DFT results

formula & symmetry & system & theory & remark & result \\
\hline
strontium hydride iodide & P4/nmm & free holes & HSE06 with spin–orbit coupling & - & thermopower S with 1e+18 carriers/cm³ at 600 K 551 uV/K; thermopower S with 1e+19 carriers/cm³ at 600 K 354 uV/K; thermopower S with 1e+20 carriers/cm³ at 600 K 173 uV/K; thermopower S with 1e+21 carriers/cm³ at 600 K 62 uV/K \\
SrSnTe$_2$ & P4/mmm & free holes & r2SCAN with spin–orbit coupling & The undoped crystal's own electrons and holes change the coefficient by 10 μV/K or more up to 10¹⁸ per cm³ at 600 K and up to 10¹⁹ at 900 K, and the second set's often at heavier doping and lower temperature too. Those values hang on the gap, and on giving electrons and holes the same relaxation time. r2SCAN usually makes a gap too narrow. HSE06 gives these bands a gap of 0.50 eV & thermopower S with 1e+18 carriers/cm³ at 600 K 344 uV/K; thermopower S with 1e+19 carriers/cm³ at 600 K 222 uV/K; thermopower S with 1e+20 carriers/cm³ at 600 K 146 uV/K \\
Cs$_4$PbCl$_6$ & R$\bar{3}$c & CB electrons & r2SCAN with spin–orbit coupling & The electrons are so heavy that they may hop rather than move in bands, which the calculation assumes & thermopower S with 1e+18 carriers/cm³ at 600 K -720 uV/K; thermopower S with 1e+19 carriers/cm³ at 600 K -521 uV/K; thermopower S with 1e+20 carriers/cm³ at 600 K -322 uV/K; thermopower S with 1e+21 carriers/cm³ at 600 K -110 uV/K \\
YSc$_3$O$_6$ & P2$_1$/m & CB electrons & HSE06 with spin–orbit coupling & - & thermopower S with 1e+18 carriers/cm³ at 600 K -581 uV/K; thermopower S with 1e+19 carriers/cm³ at 600 K -384 uV/K; thermopower S with 1e+20 carriers/cm³ at 600 K -194 uV/K; thermopower S with 1e+21 carriers/cm³ at 600 K -44 uV/K \\
CsCu$_2$Br$_3$ & Cmcm & free holes & HSE06 with spin–orbit coupling & - & thermopower S with 1e+18 carriers/cm³ at 600 K 664 uV/K; thermopower S with 1e+19 carriers/cm³ at 600 K 466 uV/K; thermopower S with 1e+20 carriers/cm³ at 600 K 273 uV/K; thermopower S with 1e+21 carriers/cm³ at 600 K 100 uV/K \\
wurtzite cadmium sulfide & - & CB electrons & HSE06 with spin–orbit coupling & - & thermopower S with 1e+18 carriers/cm³ at 600 K -362 uV/K; thermopower S with 1e+19 carriers/cm³ at 600 K -177 uV/K; thermopower S with 1e+20 carriers/cm³ at 600 K -55 uV/K \\
thallium gallium diselenide & I4/mcm & CB electrons & HSE06 with spin–orbit coupling & - & thermopower S with 1e+18 carriers/cm³ at 600 K -463 uV/K; thermopower S with 1e+19 carriers/cm³ at 600 K -271 uV/K; thermopower S with 1e+20 carriers/cm³ at 600 K -114 uV/K \\
palladium diantimonide & Pa$\bar{3}$ & free holes & HSE06 with spin–orbit coupling & - & thermopower S with 1e+18 carriers/cm³ at 600 K 30 uV/K; thermopower S with 1e+19 carriers/cm³ at 600 K 30 uV/K; thermopower S with 1e+20 carriers/cm³ at 600 K 31 uV/K; thermopower S with 1e+21 carriers/cm³ at 600 K 30 uV/K \\
NbFeP & Pnma & holes & r2SCAN with spin–orbit coupling & The undoped crystal's own electrons and holes change the coefficient by 10 μV/K or more up to 10²¹ per cm³ at 300 K, up to 10²¹ at 600 K and up to 10²¹ at 900 K, and the second set's often at heavier doping and lower temperature too. Those values, of which some even have their sign reversed, hang on the overlap, and on giving electrons and holes the same relaxation time. r2SCAN can close a real gap & thermopower S with 1e+18 carriers/cm³ at 600 K -3 uV/K; thermopower S with 1e+19 carriers/cm³ at 600 K -3 uV/K; thermopower S with 1e+20 carriers/cm³ at 600 K -3 uV/K; thermopower S with 1e+21 carriers/cm³ at 600 K 0 uV/K \\
Ag$_3$Sn$_2$Si$_3$P$_6$ & I$\bar{4}$3m & free holes & r2SCAN with spin–orbit coupling & The undoped crystal's own electrons and holes change the coefficient by 10 μV/K or more up to 10¹⁸ per cm³ at 300 K, up to 10¹⁹ at 600 K and up to 10²⁰ at 900 K, and the second set's often at heavier doping and lower temperature too. Those values, of which some even have their sign reversed, hang on the gap, and on giving electrons and holes the same relaxation time. r2SCAN usually makes a gap too narrow. HSE06 gives these bands a gap of 0.49 eV & thermopower S with 1e+18 carriers/cm³ at 600 K -19 uV/K; thermopower S with 1e+19 carriers/cm³ at 600 K 176 uV/K; thermopower S with 1e+20 carriers/cm³ at 600 K 286 uV/K; thermopower S with 1e+21 carriers/cm³ at 600 K 78 uV/K \\
Y2Zr8O19 & P-4m2 & electrons & r2SCAN with spin–orbit coupling & - & thermopower S with 1e+18 carriers/cm³ at 600 K -504 uV/K; thermopower S with 1e+19 carriers/cm³ at 600 K -306 uV/K; thermopower S with 1e+20 carriers/cm³ at 600 K -118 uV/K \\
SrCa$_2$N$_2$ & P$\bar{3}$m1 & CB electrons & HSE06 with spin–orbit coupling & - & thermopower S with 1e+18 carriers/cm³ at 600 K -427 uV/K; thermopower S with 1e+19 carriers/cm³ at 600 K -238 uV/K; thermopower S with 1e+20 carriers/cm³ at 600 K -123 uV/K; thermopower S with 1e+21 carriers/cm³ at 600 K -105 uV/K \\